MACE-MPA-0+D3(BJ) (machine-learned potential) predicts that a neutral missing zinc atom (v_Zn) (next to 1 S, 1 Se and 2 Te) in SSeTe6Zn8 in #25 (32-atom host supercell, chemical potentials taken from the elemental phases) has a formation enthalpy of 1.76 eV.

MACE-MPA-0 (machine-learned potential) predicts that Be3HgTe4 in #215 has a heat of formation of -0.27 eV per atom.

r2SCAN+SOC gives the (10-10) surface of Zr3PtPd2Al3 in P-62m (6.0 Å film) a surface formation energy of 2.00 J/m2.

rMS-RPBEl predicts that a neutral strontium interstitial (Sr_i) in Al7SiSr2 in #115 (40-atom host supercell, chemical potentials taken from the elemental phases) (remark: doubtful: it includes the strain energy of another functional's geometry) has a formation enthalpy of 4.28 eV.

HSE06 gives the (110) surface of RhCo4 in I4/mmm (5.4 Å film) a computed band gap of 0.00 eV.

MACE-MPA-0 (machine-learned potential) predicts that B8VW3 in #191 has a volume of 8.5 Å^3/atom.

HSE06 gives a (010) slab of Cd2Hg2S5Zn in #8 (film thickness 6.1 Å) a surface formation energy of 0.35 J/m2.

r²SCAN predicts that Fe substituting for Ru (next to 2 Al, 2 Rh, 4 Ru and 6 Ti) in Ti2Ru3RhAl2 in Pmm2 (1 in 12) has a DOS near E_F (about ±0.4 eV) of 0.346 states/eV per atom.